{"formula": "Ti₆CuGa₂", "sg": "P6̄2m", "case": "(101̄0) surface, 6.3 Å thin film", "xc": "r²SCAN", "mean nearest-neighbour (NN) spacing [Å]": 2.633, "slab thickness between the outermost nuclei [Å]": 4.807, "shortest interatomic distance [Å]": 2.522}
{"formula": "Ti₆Ta₂Mo", "sg": "P3̄", "case": "(0001) surface, 11.2 Å thin film", "xc": "GGA-PBEsol", "remark": "doubtful: the cells may differ in a second way, such as a distortion that only some of them made, so their differences needn't come from the stated change", "mean nearest-neighbour (NN) spacing [Å]": 2.639, "shortest interatomic distance [Å]": 2.606}